Computed values

r²SCAN+rVV10 run on Si(111)-H surface, reaction SiH2(g) + H* → SiH3* (insertion in a surface bond) at a surface Si atom, 1.15 nm² cell finished: length of the new Si-Si bond in the product = 2.34 Å, length of the new Si-H bond in the product = 1.49 Å